Simulation summary

Within DFT (r2SCAN), an orthorhombic Be₂GaSi₂N₅(401) slab (space group C222₁, #20) (remark: may be polar) is found to have a γ_surf of 2.74 J m⁻².